Simulation summary

According to RPBE//r²SCAN+rVV10, the etch step (*Si)2SiCl2 + F(g) → (*Si)SiCl2F + *Si• (F• breaking the Si-Si back bond; once the site has reacted with 1 Cl2) on Si(111):Cl with one Cl per top Si (surface area of 1.15 nm² per cell) (remark: not checked against measurements; an adsorbed atom starts beneath the surface; includes the strain of a crowded layer) has a ΔE (separated reactants → product, best site) of -4.75 eV.

At the RPBE//rev-vdW-DF2 level, the reaction SiH4* → SiH3* + H* on Co/Si-terminated CoSi(100) precovered with 1.3 iPr-amd per nm² (1.56 nm² cell, iPr-amd: N,N'-diisopropylacetamidinate) (remark: not checked against measurements; it may split as it lands) shows an energy of reaction with all species adsorbed separately of -0.47 eV.

According to r²SCAN+rVV10//rev-vdW-DF2, C2H2* splitting into 2 CH* on Si-terminated Mo3Si(110) precovered with 17.7 Si per nm² (in-plane cell area 1.35 nm²) (remark: not checked against measurements; the surface itself rearranges; an adsorbed state may be short-lived; the search may have missed a lower arrangement of the layer) has an energy of reaction with all species adsorbed separately of -0.43 eV.

At the optB88-vdW//rev-vdW-DF2 level, the Mo(111) surface reaction step Al(CH3)2(s) + MoO2I2(s) → Al(CH3)2I(s) + MoO2I(s), with (s) denoting an adsorbed surface species (remark: this method puts whole depositions too far uphill; a bond is so stretched that an adsorbate may be little more than its pieces; a pose with a barely broken bond is lower) shows an energy of reaction with all species adsorbed separately of 0.30 eV.

According to optB88-vdW//rev-vdW-DF2, the reaction cyclo[CH2CH2CH2CH2CHCH]* → cyclo[CH2CH2CH2CHCHCH]* + H* on Pt(111) (remark: not checked against measurements) has an energy of reaction with all species adsorbed separately of -0.24 eV.

At the r²SCAN+rVV10//rev-vdW-DF2 level, Al(CH3)3* → Al(CH3)2* + CH3* over IrAl(110) terminated by Al and Ir, PF3 precoverage 2.9 nm⁻² (in-plane cell area 1.02 nm²) (remark: this method puts whole depositions too far uphill; a bond is so stretched that an adsorbate may be little more than its pieces; an adsorbed state may be short-lived) shows an energy of reaction with all species adsorbed separately of -0.56 eV.

According to optB88-vdW//rev-vdW-DF2, the O2(a) → 2 O(a) step on a NiAl(100) slab with Al termination (remark: not checked against measurements) has an energy of reaction with all species adsorbed separately of -4.73 eV.

At the r²SCAN+rVV10//rev-vdW-DF2 level, the elementary step CH2CHCH* + O* → CHCHCH* + OH* on Ir(100) (remark: not checked against measurements) shows an energy of reaction with all species adsorbed separately of -0.64 eV.

At the r²SCAN+rVV10//rev-vdW-DF2 level, the reaction CH3OH* → CH3* + OH* on Ru(0001) precovered with 1.9 (MeCp) per nm² (1.59 nm² cell) (remark: not checked against measurements) shows an energy of reaction with all species adsorbed separately of -1.12 eV.

According to RPBE//rev-vdW-DF2, the reaction Al(C2H5)3Cl* → Al(C2H5)2Cl* + C2H5* on Al-terminated D023-ZrAl3(110) (remark: this method puts whole depositions too far uphill) has an energy of reaction with all species adsorbed separately of -0.36 eV.

At the RPBE//rev-vdW-DF2 level, SiCl2F(ads) → SiClF(ads) + Cl(ads) on clean Si-terminated ZrSi2(021), axes c < a < b (remark: not checked against measurements) shows an energy of reaction with all species adsorbed separately of -0.61 eV.

According to HSE06-D3(BJ)//r²SCAN+rVV10 with a ωB97M-V cluster correction, the reaction O-AlMe(OiPr)* + N2H4 → O-Al(OiPr)(NHNH2)* + CH4 (co-reactant's ligand exchange; following O-H* + AlMe2(OiPr) → O-AlMe(OiPr)* + CH4; the grafted Al is bonded to one O and one OH of the surface) on α-cristobalite SiO2(101) surface with 4.9 single silanol groups/nm² (in-plane supercell area of 1.63 nm²) (remark: not checked against measurements) has a reaction energy from separated reactants to separated products of -0.67 eV, an energy of reaction with all products still adsorbed, relative to the isolated reactants of -0.84 eV and a gaseous product desorption energy of 0.17 eV.